Simulation summary

1. NbO$_{7}$Sr$_{2}$Ta in Cm: DFT-HSE06 calculated band gap 5.86 eV
2. InN$_{3}$Sc$_{2}$ in Immm: GLLB-SC calculated band gap 2.77 eV
3. NbPt$_{3}$Ru$_{6}$Ta$_{2}$ in C2/m, 6 GPa: HSEsol calculated band gap 0.00 eV
4. Fe4Al3Ge in Im-3m: DFT-HSE06 calculated band gap 0.00 eV
5. Ag$_{2}$HgS$_{3}$SeSn in Cm, [010] axis strained uniaxially by +2%: PBE0-1/3 calculated band gap 1.98 eV
6. AtLi in F$\bar{4}$3m: HISS calculated band gap 4.39 eV
7. F$_{6}$Na$_{8}$S in R$\bar{3}$, at the lattice parameters of Ag$_{8}$SF$_{6}$: DFT-HSE06 calculated band gap 3.98 eV
8. HfVSi2O7 in C2, at 3 GPa: HISS calculated band gap 4.37 eV
9. Cd$_{3}$MgS$_{2}$Se$_{2}$ in R3m: TASK calculated band gap 1.20 eV
10. ordered V$_{3}$Ge$_{0.5}$Si$_{0.5}$ in Pm$\bar{3}$: HSE12s calculated band gap 0.00 eV
11. Nb$_{4}$Si$_{4}$TaTi in P4/m, ε$_{biax}$ = +1% in the (001) plane: LDA (VWN) calculated band gap 0.00 eV
12. AsAuCa in P6$_{3}$mc: DFT-HSE06 calculated band gap 0.00 eV
13. Ba4AsBrCl4 in Cm: optB86b-vdW calculated band gap 1.58 eV
14. RbN3 in R-3m: mBEEF calculated band gap 4.08 eV
15. RbHgBiBr3Cl3 in P1: DFT-HSE06 calculated band gap 3.76 eV
16. Ba$_{2}$F$_{2}$Te$_{2}$Zn in P$\bar{4}$m2, under +1.12% shear between [001] and [100]: HISS calculated band gap 2.70 eV